Calculated properties

compound	space group	system	theory	remark	log10 of the equilibrium concentration of dissolved F in atoms per host atom at 100 °C	log10 of the equilibrium concentration of dissolved F in atoms per host atom at 400 °C	log10 of the equilibrium concentration of dissolved F in atoms per host atom at 800 °C
platinum dialuminide	Fm-3m	F_i, F2 partial pressure of 1 bar, provided no compound precipitates	RPBE on rescaled r2SCAN geometries	not checked against measurements; a lower, broken-up form of the interstitial isn't counted; beyond the dilute limit, so only a formal value	14.3	6.5	2.9